First-principles data

orthorhombic Pb<sub>5</sub>Zr<sub>2</sub>Ti<sub>3</sub>O<sub>15</sub> (PZT 40/60) (Pmm2)
functional: derived from HSE06, and from the study of self-trapping (r²SCAN, with the carrier's self-interaction removed), with any spin-orbit correction
calculated bandgap with any SOC correction, minus the depth of the electron polaron level: 2.35 eV